First-principles data

Crystal & Symmetry & Case & experimental value & Functional & Result \\
\hline
L12 Al3Ti & - & - & Al3Ti (I4/mmm): density 3.4 g/cm³ & r2SCAN & calculated density 3.45 g/cc; cohesive energy (E_coh) 4.27 eV per atom; total DOS at the Fermi energy 0.553 per eV per atom \\
MoAlB4 & P-3m1 & - & - & r2SCAN & calculated density 5.04 g/cc; formation energy with respect to competing phases 102 meV/atom; cohesive energy (E_coh) 5.82 eV per atom; total DOS at the Fermi energy 0.29 per eV per atom \\
CCuYb & C2/m & - & - & r2SCAN+rVV10 & calculated density 9.33 g/cc; formation energy with respect to competing phases 64 meV/atom; cohesive energy (E_coh) 4.92 eV per atom; total DOS at the Fermi energy 0.54 per eV per atom \\
NePt3O4 & Pm-3n & no spin & - & r2SCAN+rVV10 & calculated density 12.49 g/cc; cohesive energy (E_coh) 4.16 eV per atom; total DOS at the Fermi energy 0.537 per eV per atom \\
LiZnVO4 & Cmcm & - & LiZnVO4 (spinel, Fd-3m): density 4.34 g/cm³ (high-pressure spinel form, X-ray density) & r2SCAN & calculated density 4.15 g/cc; formation energy with respect to competing phases 23 meV/atom; cohesive energy (E_coh) 5.03 eV per atom \\
BaSi6Th2 & P6/mmm & - & - & r2SCAN & calculated density 6.47 g/cc; formation energy with respect to competing phases 45 meV/atom; cohesive energy (E_coh) 5.18 eV per atom; total DOS at the Fermi energy 0.59 per eV per atom \\
CaF4Pd & I4/mcm & - & density 4.58 g/cm³ (KBrF4 type, X-ray) & r2SCAN & calculated density 4.59 g/cc; formation energy with respect to competing phases 7 meV/atom; cohesive energy (E_coh) 4.44 eV per atom \\
BeCaF4 & Cmcm & - & - & r2SCAN & calculated density 2.91 g/cc; formation energy with respect to competing phases 14 meV/atom; cohesive energy (E_coh) 5.46 eV per atom \\